Simulation summary

Co-In compound CoIn (P6/mmm, hexagonal) / r2SCAN / modulus of elasticity in shear: 47 GPa / tensile modulus: 122 GPa
La3As2Te (P-3m1, trigonal) / the Boltzmann equation for a metal (on r2SCAN's electron-phonon coupling, with PBEsol's spin-orbit correction) / electron mean free path λ at 300 K (r2SCAN, with any SOC correction): 13.4 nm / resistivity due to phonon scattering at 300 K, calculated with the r2SCAN functional and any correction for spin-orbit interaction: 25.61 μΩ·cm / r2SCAN square-wire resistivity ρ (w = 8 nm, T = 300 K, any SOC correction included): 50.8 μΩ·cm / Drude relaxation time at 300 K (r2SCAN, with any spin-orbit correction): 21.3 fs / resistivity anisotropy ρ_max/ρ_min (r2SCAN, with any spin-orbit correction): 2.54 / phonon-limited resistivity at 300 K along the most conductive direction (r2SCAN, with any spin-orbit correction): 20.44 μΩ·cm